Calculated properties

| Formula | Space group | experiment | Theory | Result |
|---|---|---|---|---|
| cubic double perovskite Ba2O6ReZn | - | - | r2SCAN meta-GGA | mean atomic volume 13.3 Å³/atom |
| zinc-blende ZnS | F-43m | band gap 3.54 eV (sphalerite, 298 K) | DD-RSH-CAM with spin-orbit coupling | computed electronic band gap 3.95 eV |
| alphaII-vanadyl phosphate | - | - | r²SCAN+rVV10 | modulus of elasticity in shear 52 GPa; elastic modulus 119 GPa |
| antiperovskite InNNi3 | - | - | r2SCAN meta-GGA | magnetization M 0.00 Bohr magnetons per atom |